Task: estimate the r2SCAN+rVV10 result for In6SnBi2 [C2/m].
Answer: width of hyperbolic range 0.00 eV and mean interband ε2 from 800 to 2500 nm 78

Q: What does r²SCAN give for Sr2IrPd3Sn4 [P-4m2]?
A: The width of hyperbolic range is 0.00 eV and the mean interband ε2 from 800 to 2500 nm is 36.